Simulation summary

HSE06 on r²SCAN geometries gives a hydroxyl's O at an O vacancy holding two H (charge +2) in amorphous InGaZnO4 cooled from the melt at 270 K/ps (remark: such values missed their lab check; a learned potential made the glass; some sites include a lasting rearrangement of the glass) a mean absolute nuclear quadrupole coupling constant C_Q of oxygen-17 across 8 sites of 5.42 MHz, a minimum magnitude of the ¹⁷O quadrupolar coupling constant C_Q over 8 sites of 4.13 MHz, a 8-site maximum of the magnitude of C_Q = eQV_zz/h for O-17 of 6.23 MHz and a 1σ dispersion in the magnitude of C_Q (e²qQ/h) for ¹⁷O over 8 sites of 0.77 MHz. rev-vdW-DF2//r²SCAN+rVV10 gives the reaction HfCl4 → HfCl3* + Cl* (opening one of the surface's Si-O bonds) on SiO2(101) in the α-cristobalite phase functionalized with Si-H groups at 4.9 nm⁻² (1.63 nm² cell) (remark: not checked against measurements) an adsorbed-product state energy with respect to the isolated reactants of 0.75 eV.